We ran HSE06 on r2SCAN geometries on an O atom (bonded to 1 In, 1 Ga and 1 Zn; 3.75 Å from the defect) at an O vacancy holding one H (charge +1; as H on metal; the missing O was bonded to 1 In and 3 Zn; nearest metals Zn at 1.9 Å, In at 1.9 Å, Zn at 2.0 Å, Zn at 3.1 Å and Zn at 3.2 Å) in low-density amorphous structure of InGaZnO4 at 4.75 grams per cubic centimetre (remark: such values missed their lab check; a learned potential made the glass) and found that its ¹⁷O QCC (C_Q) is 4.51 MHz.